Hg2I3Br (Cm), (001) surface by r²SCAN+rVV10 => surface energy σ 0.1 J/m^2